DFT results

formula  space group  system  functional  Ge-O-Ge angle [°]
diamond-cubic germanium  Fd-3m  defect pair of substitutional N and an interstitial O atom, at the measured lattice, charge +1, Cs symmetry, atom: the defect's O, with 2 Ge as neighbours  r2SCAN  138